Simulation summary

crystal; space group; case; theory; result
Ge2Ga2Se5; P-3m1; -; TM; density of states within about 0.2 eV of the Fermi level 0.171 states/eV per atom
MnRh2In; P4/mmm; (001) plane strained biaxially by -1%; optB86b-vdW; "density of states within about 0.2 eV of the Fermi level 0.618 states/eV per atom; mean Fermi velocity 2.532 10⁵ m/s; spin polarisation near the Fermi level 70.61 %; largest spin moment on one atom 3.495 μB; energy relative to the unstrained cell 2.246 meV/atom; mean in-plane stress, positive in tension -2.361 GPa"